Benchmark for Co2C (Pbcn)

### Density
| source | value | notes |
|---|---|---|
| r2SCAN | 8.119 g/cm³ | calculated |
| experiment | 7.76 g/cm³ | - |